Simulation summary

| formula | symmetry | case | functional | remark | result |
|---|---|---|---|---|---|
| Cs2Rb2AuIBr2 | Cmmm | - | r2SCAN | - | average high-frequency dielectric constant 2.741; directionally averaged long-wavelength refractive index 1.656 |
| Sb2Se2Te | R3m | +2.4% [1-100] uniaxial strain | rVV10 | without LO-TO splitting | top zone-centre optical mode 174 cm⁻¹ |
| ZnSc2SnN4 | I-4 | - | r2SCAN | - | formation enthalpy -0.95 eV per atom |
| stannite copper cadmium germanium selenide | - | - | PET-OMAD-S (machine-learned potential) | - | isotropic shear modulus μ (Hill approximation) 22.41 GPa; modulus of elasticity (Hill average) 60.09 GPa; C11 82.89 GPa; C12 55.41 GPa; C13 53.85 GPa; C33 75.45 GPa |
| Ba2Sn3O8 | C2/m | (001) biaxial strain, ε = +1.5% | rigid-ion Morse (force field) | - | volume 16.6 A^3/atom |
| NiCuAl | Cmcm | (010) biaxial strain, ε = -2.4% | vdW-DF3-opt1 | - | mean density of states in a window of roughly ±0.2 eV centred on EF 0.277 states/eV per atom; energy relative to the unstrained structure 14.16 meV/atom; mean in-plane normal stress in the tension-positive convention -8.067 GPa |
| Ta2NbRu | P4/mmm | (100) biaxial strain, ε = -2.25% | HSE06 | without LO-TO splitting | top zone-centre optical mode 271 cm⁻¹ |
| RbK4AgSb2 | R-3m | - | PBEsol | - | formation enthalpy -0.39 eV per atom |
| tantalum disulfide | R-3m | - | HSE06 | - | mean density of states in a window of roughly ±0.2 eV centred on EF 0.424 states/eV per atom; Fermi velocity averaged over the Fermi surface 6.265 10⁵ m/s |
| ordered Hg0.2Zn0.8S0.8Se0.2 | Imm2 | - | r2SCAN | - | ρ 5.204 g/cm^3; mean nearest-neighbor separation 2.375 Å; unit cell dimension a 3.907 Å; unit cell dimension b 3.907 Å; lattice parameter c 27.98 Å; average of the 4 shortest interatomic distances from the Hg site 2.549 Å |
| Al2TeSSe | Cc | - | r2SCAN | - | static dielectric constant ε0 7.2 |
| Cs2MoF5 | P4/mmm | (001) plane strained biaxially by +1.5%, remaining dimensions unchanged | HLE17 | not the ground state | calculated energy band gap 2.06 eV |
| SrMg3SnN4 | Cm | (001) biaxial strain, ε = +2.25% | optB86b-vdW | - | calculated minimum direct energy gap 1.110 eV |
| NaAlSe2 | C2 | -2.4% [010] uniaxial strain | r2SCAN | - | static dielectric constant ε0 4.5 |
| Pt7Ni2 | P-31m | - | HSE06 | - | formation enthalpy -0.27 eV per atom |
| La2CdCu | Amm2 | - | PET-OMat-S (machine-learned potential) | - | volume 28.0 A^3/atom |
| SnSe | P3m1 | -2.4% biaxial strain in the (0001) plane | LDA | - | mean density of states in a window of roughly ±0.2 eV centred on EF 0.074 states/eV per atom |
| kesterite CZTS | - | -1.5% [001] uniaxial strain | PBEsol+D3(BJ) | - | energy relative to the unstrained structure 0.705 meV/atom; σ_uniaxial (tensile > 0) -0.733 GPa |
| RbZn4P2Bi | R-3m | - | r2SCAN | - | volume 23.5 A^3/atom |
| ordered AlSb0.75As0.25 | R-3m | pressure: 6 GPa | LDA | - | frequency of the lowest Γ-point optical mode (negative values denote imaginary frequencies) 69.99 cm⁻¹ |
| CsNaMoCl6 | P312 | - | SevenNet-0 (machine-learned potential) | doubtful: it relaxed to a cell whose proportions differ from the given one's by over 8%; without LO-TO splitting | top zone-centre optical mode 279 cm⁻¹ |
| Ca2AuCu | Fm-3m | - | PBEsol | - | calculated energy band gap 0.00 eV |
| Pb3CdSe4 | C2/m | - | TASK | - | calculated energy band gap 1.68 eV |
| Pd8Te | I4/mmm | +2% [001] uniaxial strain | GFN1-xTB (tight binding) | - | volume 15.7 A^3/atom |